Simulation summary

We ran DFT (PBEsol) on the beta-iron monoboride (001) surface (film 7.9 angstroms in thickness) and found that its DOS near E_F (about ±0.2 eV) is 0.662 states/eV per atom, its spin polarization near E_F is -43.27 % and its highest spin magnetic moment among all atomic sites is 1.848 μB.
We ran DFT (PBE) on the tetragonal B2V3 (100) surface in No. 127 (film 8.6 angstroms in thickness) and found that its DOS near E_F (about ±0.2 eV) is 0.704 states/eV per atom.
We ran DFT (PBEsol) on the hexagonal ordered WGe0.5Si0.5 (11-20) surface in No. 187 (film 6.3 angstroms in thickness) and found that its DOS near E_F (about ±0.2 eV) is 0.450 states/eV per atom.
When a slab cut parallel to the (110) plane of Al2NiRu (≈10 Å thick, Al → Si substitution at the outermost Al sites) is calculated with DFT (r2SCAN), the DOS near E_F (about ±0.2 eV) is 0.252 states/eV per atom.
When the B20 manganese monosilicide (001) surface (film 6.7 angstroms in thickness) is calculated with DFT (PBEsol), the DOS near E_F (about ±0.2 eV) is 0.607 states/eV per atom, the spin polarization near E_F is -36.24 % and the highest spin magnetic moment among all atomic sites is 2.628 μB.
We ran DFT (PBE) on the trigonal In3Ni2 (0001) surface in No. 164 (film 15.9 angstroms in thickness) and found that its DOS near E_F (about ±0.2 eV) is 0.356 states/eV per atom.
When the orthorhombic Al4TaTi (010) surface in No. 38 (film 3.9 angstroms in thickness) is calculated with optB88-vdW, the DOS near E_F (about ±0.2 eV) is 0.689 states/eV per atom.
When a 2D slab of tetragonal CuO2Sn in No. 99 (3-layer) is calculated with r2SCAN+SOC (remark: doubtful), the DOS near E_F (about ±0.2 eV) is 0.260 states/eV per atom.
When a (001) slab of monoclinic molybdenum tetraphosphide (MoP4) in No. 15 (film 8.2 angstroms in thickness) is calculated with DFT (PBE), the DOS near E_F (about ±0.2 eV) is 0.400 states/eV per atom.
When the (10-10) surface of NiAs-type SnCu in P63/mmc (14.6 Å film) is calculated with rev-vdW-DF2 (remark: doubtful), the DOS near E_F (about ±0.2 eV) is 0.393 states/eV per atom.
When Li3Mg2 in C2/m is calculated with PBE+D3(BJ), the DOS near E_F (about ±0.2 eV) is 0.441 states/eV per atom.
We ran RPBE on the orthorhombic CoSiTi (001) surface in No. 62 (film 10.4 angstroms in thickness) and found that its DOS near E_F (about ±0.2 eV) is 1.078 states/eV per atom.
When the hcp hafnium (10-10) surface in No. 194 (film 11.0 angstroms in thickness) is calculated with DFT (PBE), the DOS near E_F (about ±0.2 eV) is 1.267 states/eV per atom.
When a slab cut parallel to the (111) plane of gold (Au) (≈12 Å thick, Au → Pt substitution at the outermost Au sites) is calculated with DFT (PBEsol), the DOS near E_F (about ±0.2 eV) is 0.502 states/eV per atom.
When the (111) surface of delta-TiH2 in Fm-3m (12.8 Å film) is calculated with DFT (PBE), the DOS near E_F (about ±0.2 eV) is 0.718 states/eV per atom.
We ran WC on the rhombohedral AuGaLi4Mg2 (11-20) surface in No. 160 (film 11.5 angstroms in thickness) (remark: doubtful) and found that its DOS near E_F (about ±0.2 eV) is 0.375 states/eV per atom.
When a slab cut parallel to the (110) plane of AuPbY (≈10 Å thick, Au → Ir substitution at the outermost Au sites) is calculated with optB86b-vdW, the DOS near E_F (about ±0.2 eV) is 0.590 states/eV per atom.
We ran DFT (PBEsol) on a slab cut parallel to the (100) plane of ordered W0.5Mo0.5 (≈8 Å thick, Mo → Re substitution at the outermost Mo sites) (remark: doubtful) and found that its DOS near E_F (about ±0.2 eV) is 1.137 states/eV per atom.
We ran DFT (PBEsol) on the hexagonal IrRu (11-20) surface in No. 187 (film 9.5 angstroms in thickness) (remark: doubtful) and found that its DOS near E_F (about ±0.2 eV) is 1.343 states/eV per atom.
We ran DFT (PBEsol) on the trigonal AuFeTe2 (10-10) surface in No. 164 (film 14.3 angstroms in thickness) (remark: doubtful) and found that its DOS near E_F (about ±0.2 eV) is 1.012 states/eV per atom.
When the h-Al2Ti (100) surface (film 3.9 angstroms in thickness) is calculated with r2SCAN+D3(BJ)-ATM, the DOS near E_F (about ±0.2 eV) is 0.673 states/eV per atom.
When the (11-20) surface of Al2Cu in P-3m1 (5.7 Å film) is calculated with DFT (PBEsol) (remark: doubtful), the DOS near E_F (about ±0.2 eV) is 0.345 states/eV per atom.
We ran DFT-LDA on the hexagonal IrMo (11-20) surface in No. 187 (film 8.2 angstroms in thickness) (remark: doubtful) and found that its DOS near E_F (about ±0.2 eV) is 1.024 states/eV per atom.
When rhombohedral NiPd in No. 166 is calculated with DFT (PBEsol), the DOS near E_F (about ±0.2 eV) is 1.680 states/eV per atom, the average electron speed at the Fermi level is 2.752 10⁵ m/s, the spin polarization near E_F is -77.36 % and the highest spin magnetic moment among all atomic sites is 0.808 μB.